First-principles data

formula & space group & case & method & remark & result \\
\hline
CGe2Hf3Pt3 & I-4m2 & - & PBEsol0 & - & volume 17.8 Å³/atom \\
CaTaNO2 & P4mm & - & DFT (r2SCAN) & - & mean electron effective mass 0.60 m_e \\
LaNi2P2 & I4/mmm & +2% biaxial strain in the (001) plane, other dimensions held & HSEsol+SOC & - & density of states within about 0.2 eV of the Fermi level 0.304 states/eV per atom \\
Cs4OI2 & I4/mmm & - & DFT-PBEsol & - & mean electron effective mass 0.35 m_e \\
GeSnS3Se & Pm & - & HISS & - & calculated smallest direct gap 1.538 eV \\
Ag4GeZn4 & I4/mmm & - & HISS & - & calculated band gap 0.00 eV \\
Al3CuIr4 & P4/mmm & - & MACE-MPA-0 (machine-learned potential) & - & bulk modulus 255 GPa \\
AsCa4OSb & I4mm & +1.6% (100) biaxial strain & evGW@r2SCAN & doubtful: differences from other cells or methods may come from unequal k-meshes, smearings or other settings & calculated band gap 2.62 eV \\
P2ScV2Zr & I4mm & - & hybrid DFT (HSE06) & - & lowest optical phonon at the zone centre (negative if imaginary) 178.0 cm⁻¹ \\
GeO4Ti & Cc & +1% (100) biaxial strain & evGW0@PBEsol & doubtful: the step to a band edge, which was taken from another method's bands, may not hold here & calculated smallest direct gap 7.246 eV \\
Al2MnSi & P63/mmc & - & hybrid DFT (HSE06) & - & lowest optical phonon at the zone centre (negative if imaginary) 162.6 cm⁻¹ \\
As2CoPd2Rh & P-4m2 & - & HISS & - & density of states within about 0.2 eV of the Fermi level 0.123 states/eV per atom \\
Ba2Ca2As2O & I4/mmm & - & DFT (r2SCAN) & - & lattice constant a 4.711 Å; lattice constant c 17.00 Å; density 4.582 g/cm³; mean distance to the nearest neighbour 2.735 Å \\
ordered Sn0.5Ge0.5O2 & I-4m2 & -1.6% (001) biaxial strain & SG4 & - & energy relative to the unstrained cell 5.019 meV/atom; mean in-plane stress, positive in tension -3.938 GPa \\
Hf2TiN & P63/mmc & - & TM & - & volume 16.0 Å³/atom \\
ordered NbGa0.5Al1.5 & R-3m & under 6 GPa pressure & DFT-PBEsol & - & lowest optical phonon at the zone centre (negative if imaginary) 100.8 cm⁻¹ \\
AgAu5Ti2 & Cmmm & - & DFT-PBEsol & - & transverse speed of sound in a polycrystal 1.699 km/s; elastic Debye temperature 224.2 K \\
ordered Hg0.25Zn0.75Se0.5Te0.5 & Cm & - & MS0 & - & hole mass (harmonic mean over directions) 0.149 m_e \\
InLiMg2S4 & I-42m & - & hybrid DFT (HSE06) & - & calculated smallest direct gap 3.840 eV \\
Sr2AgAl & Fm-3m & - & DFT-PBEsol & - & volume 29.1 Å³/atom \\
Be2Ge2BiSb3 & C2 & - & HISS & - & calculated smallest direct gap 1.014 eV \\
NbSi3Ti2 & P-6m2 & - & hybrid DFT (HSE06) & doubtful: it includes the strain energy of another functional's geometry & formation energy -0.46 eV/atom \\
AgCa2GaTe4 & I-42m & - & MACE-MPA-0 (machine-learned potential) & - & formation energy -0.82 eV/atom \\
Pt2S2Se4Ti & C2/m & - & r2SCAN+D3(BJ) & - & mean distance from the Ti site to its 6 nearest neighbours 2.489 Å \\
HfTaNbC3 & P-3m1 & - & hybrid DFT (HSE06) & - & bulk modulus 309 GPa \\
AgPt5 & P4/mmm & - & DFT-PBEsol & - & density of states within about 0.2 eV of the Fermi level 1.422 states/eV per atom \\
ordered Cs0.5Rb0.5PbCl3 & Pmn21 & - & DFT (r2SCAN) & - & hole mass (harmonic mean over directions) 1.782 m_e; shear modulus (Hill average) 8.49 GPa; Young's modulus (Hill average) 22.01 GPa; Poisson's ratio (Hill average) 0.297; longitudinal speed of sound in a polycrystal 2.610 km/s \\
PtPd2 & P-3m1 & - & r2SCAN+SOC & - & density of states within about 0.4 eV of the Fermi level 1.549 states/eV per atom \\
FePt5 & Cmmm & - & DFT (r2SCAN) & - & volume 14.9 Å³/atom \\
AgCu5 & P4/mmm & +1.5% uniaxial strain along [110], other dimensions held & DFT-PBEsol & without LO-TO splitting & highest zone-center phonon frequency 244 cm-1 \\
RuY3Zn2 & P4/mmm & - & DFT (LDA) & - & density of states within about 0.2 eV of the Fermi level 0.814 states/eV per atom \\
CoFeGa2 & C2/m & - & SevenNet-l3i5 (machine-learned potential) & - & volume 12.3 Å³/atom \\